Computed values

1. CeTi (R-3m): TPSS density of states within about 0.2 eV of the Fermi level 2.564 states/eV per atom, mean Fermi velocity 2.335 10⁵ m/s
2. ScTiN2 (Pmmn), uniaxial [010] strain of +1%: PBE density of states within about 0.2 eV of the Fermi level 0.311 states/eV per atom, energy relative to the unstrained cell 1.362 meV/atom, uniaxial stress, positive in tension 4.148 GPa